r²SCAN+U predicts that the (211) surface of Bi25FeO40 (P23) has a surface formation energy of 0.5 J m⁻².

r²SCAN+rVV10 predicts that ZrPbO4(110) (P2/c) has a surface formation energy of 1.4 J m⁻².

r²SCAN+rVV10 gives chalcopyrite ZnGeSb2(001) (I-42d) (remark: may be polar) a surface formation energy of 0.8 J m⁻².

r2SCAN meta-GGA predicts that ordered Hf1.5Zr0.5N(112) (C2/m) has a surface formation energy of 1.8 J m⁻².

r2SCAN meta-GGA predicts that In7Cu10(021) (C2/m) has a surface formation energy of 1.1 J m⁻².

r²SCAN+rVV10 predicts that Sb3Se2(01-12) (R-3m) has a surface formation energy of 0.2 J m⁻².

r2SCAN meta-GGA gives NbTaCu6Te8(102) (P-4m2) (remark: perhaps lowered by a distortion) a surface formation energy of 0.5 J m⁻².

r2SCAN meta-GGA predicts that Mg3Se2S(010) (Cc) has a surface formation energy of 0.6 J m⁻².